According to WC, rhombohedral SnSr₄Se₅ (space group R-3m) (remark: doubtful: it includes the strain energy of another functional's geometry) has a formation energy of -1.7 eV/atom.